In experiments on unstrained KCl (NaCl structure, Fm-3m), the band gap is 8.48 eV. Within PBEsol, rock-salt potassium chloride (space group Fm-3m, no. 225) (biaxially strained by -3.6% in the (001) plane, cell otherwise fixed) is found to have a calculated smallest direct gap of 5.300 eV. orthorhombic potassium metaantimonate (space group Pnma, no. 62) was studied in HSE06, where its calculated smallest direct gap equals 0.793 eV.